First-principles data

[rev-vdW-DF2//r2SCAN+rVV10] α-cristobalite SiO2(101) with 4.9 NH2 per nm², reaction NH2* + BuSH → SBu* + NH3 (BuSH = butanethiol), 1.63 nm² cell (remark: not checked against measurements; the gaseous product is hardly bound there; the slab has a lower form; the surface is metastable, as it has a lower form): ΔE_r for forming the adsorbed products from the non-interacting reactants = 0.17 eV
[PBE0-D3(BJ) on r2SCAN+rVV10 geometries] SiN:H (amorphous, H content 20 at.%, model Si44N62H26), reaction Si-N + H2 → Si-H + H-N of one molecule with one Si-N bond, at one 1.8 Å bond picked as typical, with the attacked Si bonded to 4 N, and the leaving N to 3 Si at angles of 113° and 140° to the bond (remark: the same calculation in r2SCAN+rVV10 missed its lab check on reaction energies; the glass is a bond-switching model): energy of the product minus that of the free molecule plus the empty glass = 0.96 eV
[rev-vdW-DF2] SiBr2N(CH3)2(ads) → N(CH3)2(ads) + SiBr2(ads) on C54-phase TiSi2(111) with Si termination (remark: not checked against measurements): reaction energy E_rxn, non-interacting separate adsorbates = 0.32 eV
[HSE06-D3(BJ)//r2SCAN+rVV10] amorphous HfO2 with 6.7 OH per nm², reaction O-H* + Hf(MeCp)2Me(OMe) → O-Hf(MeCp)2Me* + MeOH (Hf(MeCp)2Me(OMe) = methoxo(methyl)bis(methylcyclopentadienyl)hafnium) at a full inhibitor layer of acetylacetone (enol) (bound by Hacac + OH* → C5H7O2* + H2O; 3.3 per nm²), less one molecule per cell,, 1.19 nm² cell (remark: not checked against measurements; a spectator ligand has slipped on or left its metal; a surface atom is drawn up, over an unknown barrier; one patch of a glass that a learned potential made): ΔE_r for forming the adsorbed products from the non-interacting reactants = 1.00 eV
[rev-vdW-DF2//r2SCAN+rVV10] clean silicon (100) surface with p(2×2) ordering of buckled dimers, reaction Ge2H6 → GeH3* + GeH3*, 1.18 nm² cell (remark: not checked against measurements; other bonds change too): annealed-surface reaction energy, separated reactants to adsorbed products = -2.36 eV
[r2SCAN+rVV10//rev-vdW-DF2] decomposition of adsorbed Si(CH3)(OC(CH3)(CHC(CH3)(O))) to adsorbed SiOC(CH3)(CHC(CH3)(O)) and adsorbed CH3 on Ni(111) (remark: not checked against measurements): reaction energy E_rxn, non-interacting separate adsorbates = 0.65 eV
[HSE06-D3(BJ)//r2SCAN+rVV10] non-crystalline Al2O3 with 7.2 surface OH groups per square nanometer, reaction SnCl4 → SnCl3* + Cl*, 1.11 nm² cell (remark: not checked against measurements; one patch of a glass that a learned potential made; other bonds change too; the slab has a lower form): ΔE_r for forming the adsorbed products from the non-interacting reactants = -1.17 eV
[RPBE//rev-vdW-DF2] the reaction CHCHCHC* → CCHCHC* + H* on Al/Ni-terminated NiAl(110) (remark: not checked against measurements): reaction energy E_rxn, non-interacting separate adsorbates = 0.31 eV